First-principles data

ordered Sn₀.₁Si₀.₄Ge₀.₅ (Cm, #8) | PBE0@PBE | calculated minimum direct band gap: 1.724 eV
Mo₆RuNi (Pm-3, #200), -1.5% uniaxial strain along [001] | PBEsol | V/N: 14 A^3/atom
Mo₆SbTe₈ (R-3, #148) | PW91 (remark: doubtful: it includes the strain energy of another functional's geometry) | E_f: -0.2 eV/atom
ZnSnAs₂ (R3m, #160) | PBEsol (remark: doubtful: it includes the strain energy of another functional's geometry) | ΔE (vs. P3m1 phase): -14.19 meV atom⁻¹
ordered Zr₀.₂₅Ti₀.₇₅O₂ (C222, #21), -2.4% biaxial strain in the (100) plane | GFN1-xTB (tight binding) | calculated band gap: 1.7 eV
InGa₂P₃ (P3m1, #156) | LDA | Debye temperature from elastic constants: 382.1 K
LaNiSi (I4₁md, #109) | WC | N(E) within ~0.2 eV of E_F: 0.779 states/eV per atom
MnFe (Pm-3m, #221) | PBEsol | elastic stiffness coefficient c12: 218.2 GPa | elastic stiffness coefficient c44: 172.2 GPa | maximum spin magnetic moment on a single atom: 1.622 Bohr magnetons | Poisson's ratio from the Hill-averaged bulk and shear moduli: 0.310 | speed of sound (longitudinal, polycrystalline): 6.870 km/s | v_t (polycrystal): 3.608 km/s
monoclinic InSe | r²SCAN+D3(BJ) | a-axis lattice constant: 11.73 Å | b lattice parameter: 4.104 Å | lattice constant c: 4.760 Å | mass per unit volume: 5.991 g/cc | avg. NN distance r_NN: 2.677 Å | angle between the a and c axes of the conventional cell: 110.3 ° [experiment: InSe (phase not stated): density 5.55 g/cm³]
GaBNSb (R3m, #160) | PBEsol | N(E) within ~0.2 eV of E_F: 0.140 states/eV per atom
ZrTi₆N₇ (C2/m, #12), +1.5% biaxial strain in the (001) plane | PBEsol | a-axis lattice constant: 10.14 Å | b lattice parameter: 3.062 Å | lattice constant c: 8.984 Å | mass per unit volume: 5.707 g/cc | avg. NN distance r_NN: 2.090 Å | distance from zirconium to the closest atom in its first coordination shell: 2.200 Å
TiTaSiGe (Pmm2), +0.8% biaxial strain in the (010) plane | PBEsol | a-axis lattice constant: 3.542 Å | b lattice parameter: 7.553 Å | lattice constant c: 4.671 Å | mass per unit volume: 8.757 g/cc | avg. NN distance r_NN: 2.580 Å | distance from tantalum to the closest atom in its first coordination shell: 2.563 Å
ScAg₄ (I4/m, #87), at 8 GPa | PBE | electronic DOS g(E_F): 0.332 states/eV per atom
ordered In₁.₅Al₀.₅O₃ (R3, #146) | RPBE | calculated minimum direct band gap: 1.725 eV
LiSrGaP2 (I-4m2) | RPBE | V/N: 21 A^3/atom
Ta₃CN₂ (C2/m, #12), -0.5% uniaxial strain along [100] | PBEsol | V/N: 11 A^3/atom